{"compound": "the aqueous conversion of [Ca(C3H2O4)(H2O)7] (square antiprismatic, singlet, ligand bound by 1 carboxyl O) to [Ca(C3H2O4)(H2O)5] (capped trigonal prismatic, singlet, ligand bound by 2 carboxyl O)", "system": "balanced by liquid water; ligand, in any protonation state: malonate", "method": "ωB97M-V/SMD//B3LYP-D4 with 12 explicit outer waters and a learned potential's vibrations", "remark": "not checked against measurements; unsure by about 10 kJ/mol", "standard-state Gibbs free energy change (25 °C) [kJ/mol]": 5.0}
{"compound": "single Ru adatom on the Al/Ru-terminated surface of the Os₂Al₃-type Ru₂Al₃(110) slab", "system": "unreconstructed", "method": "DFT (PBEsol)", "remark": "not checked against measurements; its lowest form is Ru on Al's site plus Al adatom; this ideal face wouldn't be stable in equilibrium; uses lower magnetic states in which it wasn't relaxed", "ΔEf^eff vs. stoichiometric bulk at 300 °C [eV]": 1.37}
{"compound": "IrO(CH₂CHCHCH₂)* fragmentation step giving IrO* + CH₂CHCHCH₂* on an Ir(111) slab", "method": "harmonic transition-state theory on RPBE//rev-vdW-DF2", "decadic logarithm of the forward rate coefficient in s⁻¹ at 200 °C": 7.6, "decadic logarithm of the forward rate coefficient in s⁻¹ at 300 °C": 8.5, "decadic logarithm of the forward rate coefficient in s⁻¹ at 400 °C": 9.1, "log₁₀(k_−1/s⁻¹), reverse step, per site with θ = 1 for each reacting adsorbate, T = 300 °C": 2.7}
{"compound": "non-crystalline InGaZnO₄", "system": "O atom (bonded to 1 In and 3 Zn; 3.80 Å from the defect) at an O vacancy (charge 0; the missing O was bonded to 3 In and 1 Ga; nearest metals In at 1.8 Å, In at 2.0 Å, In at 2.2 Å, Ga at 2.4 Å and Ga at 3.3 Å)", "method": "r2SCAN meta-GGA", "remark": "not checked against measurements; a learned potential made the glass; with the core hole its sign may differ", "O 1s XPS binding energy shift (initial-state approximation) referenced to the mean of all O sites in the defect-free film [eV]": -0.14, "defect-induced initial-state shift in the O 1s binding energy of the same atom [eV]": -0.23}